Calculated properties

1. HfSSe (P3m1), neutral S vacancy, under +1.5% of biaxial strain in the (0001) plane, 27-atom cell, from the pure elements: PBE+D3(BJ) energy of formation 4.11 eV
2. C15 Fe$_{2}$Zr (Fd$\bar{3}$m, No. 227), V$_{\mathrm{Fe}}^{×}$ defect, 24-atom host supercell, Fe-rich regime: PBE energy of formation 2.73 eV
3. MoSSe (Pnma, No. 62), Se$_{\mathrm{S}}^{×}$ defect, supercell size: 24 atoms, reference: pure elements: r2SCAN+D3(BJ)-ATM (remark: doubtful: it includes the strain energy of another functional's geometry) energy of formation 0.49 eV
4. MoNbS$_{2}$Se$_{2}$ (P$\bar{6}$m2, No. 187), Mo$_{\mathrm{Se}}^{×}$ defect, supercell size: 24 atoms, reference: pure elements: PET-OMAD-S (machine-learned potential) (remark: doubtful: it includes the strain energy of another functional's geometry) energy of formation 3.74 eV
5. AlSb (F-43m), neutral Al vacancy, 32-atom cell, Sb-rich: PBE energy of formation 2.38 eV
6. ZrPtSi2 (Pmma), neutral Pt vacancy, 32-atom cell, from the pure elements: LDA energy of formation 2.08 eV
7. ZnMg$_{3}$La$_{4}$ (Im$\bar{3}$m, No. 229), V$_{\mathrm{Mg}}^{×}$ defect, supercell size: 32 atoms, reference: pure elements: PBEsol (remark: doubtful: it includes the strain energy of another functional's geometry) energy of formation 1.26 eV
8. HfZrC2 (R-3m), neutral Zr-on-Hf antisite, 28-atom cell, from the pure elements: r2SCAN energy of formation 0.16 eV
9. Al$_{4}$GaInAs$_{6}$ (P2, No. 3), Ga$_{\mathrm{i}}^{×}$ defect, supercell size: 24 atoms, reference: pure elements: WC (remark: doubtful: it includes the strain energy of another functional's geometry) energy of formation 2.50 eV
10. alpha-TiCl3 (R-3), neutral Ti interstitial, 32-atom cell, Ti-rich: PET-OMat-S (machine-learned potential) (remark: doubtful: it includes the strain energy of another functional's geometry) energy of formation -0.56 eV
11. BaSrTi$_{2}$O$_{6}$ (BST50) (R3m, No. 160), V$_{\mathrm{Ti}}^{×}$ defect (site 2 of 2), supercell size: 30 atoms, reference: pure elements: PBE energy of formation 13.93 eV
12. WSSe, neutral Se vacancy in a sheet, 36-atom cell, from the pure elements: PBEsol energy of formation 2.52 eV
13. tetragonal Zn$_{2}$BaAs$_{2}$, V$_{\mathrm{Zn}}^{×}$ defect, supercell size: 25 atoms, reference: pure elements: PBE (remark: doubtful: it includes the strain energy of another functional's geometry) energy of formation 1.34 eV
14. SnSi$_{4}$C$_{5}$ (Cm, No. 8), V$_{\mathrm{C}}^{×}$ defect (site 1 of 5), supercell size: 30 atoms, reference: pure elements: PBEsol energy of formation 4.46 eV
15. MoWSe$_{3}$Te (P3m1, No. 156), Li$_{\mathrm{i}}^{×}$ defect, supercell size: 24 atoms, reference: pure elements: PET-OMat-S (machine-learned potential) (remark: doubtful: it includes the strain energy of another functional's geometry) energy of formation -0.26 eV
16. SnGe$_{15}$ (P3m1, No. 156), V$_{\mathrm{Ge}}^{×}$ defect (site 4 of 15), 48-atom host supercell, Sn-rich regime: SevenNet-l3i5 (machine-learned potential) energy of formation 1.63 eV